DFT results

compound, space group, functional, remark, formation energy [eV/atom]
Bi2MoO6, I-42m, vdW-DF-cx, doubtful: it includes the strain energy of another functional's geometry, -1.73
Na2InAlSeS3, P1, PET-OMAD-S (machine-learned potential), -, -1.00
ScAg2Ga2, I4/mmm, DFT-r2SCAN, -, -0.25
CaNiCuSi2, I-4m2, DFT-HSE06, -, -0.47
NaLi3Sr2Se4, Cm, DFT-HSE06, -, -1.68
Li6YLuAs4, C2/m, WC, doubtful: it includes the strain energy of another functional's geometry, -0.99
Ti4RhAu3, I4/mmm, AM05, doubtful: it includes the strain energy of another functional's geometry, -0.46
Mg2Sn4BiAs3, Cm, DFT (LDA), doubtful: it includes the strain energy of another functional's geometry, -0.11
HfTiGe, Ima2, TM, -, -0.72
YMnCo4, F-43m, SevenNet-0 (machine-learned potential), -, -0.06
Rh3Al5, P4mm, WC, doubtful: it includes the strain energy of another functional's geometry, -0.50
Ta2VMnCo2, C2/m, PET-OMat-S (machine-learned potential), -, -0.27
BaPdGe2, R-3m, DFT-HSE06, doubtful: it includes the strain energy of another functional's geometry, -0.71
BaSrCa2S8, P2, DFT-HSE06, -, -1.47
SrZn2P2, P-3m1, SevenNet-0 (machine-learned potential), -, -0.71
Y2Ru3Ni, R-3m, DFT (LDA), -, -0.34
CaYTiPt2, I-4m2, DFT-HSE06, -, -0.83
Ag2CdZrTe4, I-42m, DFT-PBEsol, -, -0.29
InGaSb2O8, P-1, DFT-PBEsol, -, -1.60
K2SrTa2O7, I4/mmm, r2SCAN+D3(BJ), -, -3.04
ScZrIr2, Fm-3m, DFT-PBEsol, -, -0.89
CdZn3W4S16, P2, DFT-PBEsol, -, -0.40
zinc hexafluorotitanate, Fm-3m, DFT (LDA), doubtful: it includes the strain energy of another functional's geometry, -3.19
MoAl2, Cmmm, DFT-HSE06, -, -0.20
MgSnPbTe3, Imm2, SCAN+rVV10, -, -0.48
Zr2InGa, P4/mmm, MS2, -, -0.54
BeZnS2, Pmc2_1, vdW-DF3-opt1, -, -1.06
CsLi2P, R-3m, PET-OMat-S (machine-learned potential), -, -0.55
Ir4As4TeSe3, R3, DFT-r2SCAN, -, -0.56
CsKIn2Cl6, R3, r2SCAN+D3(BJ)-ATM, -, -1.73
V2MnFe, Fm-3m, SevenNet-0 (machine-learned potential), -, -0.23
V4NbB4, I4/m, DFT-PBEsol, -, -0.36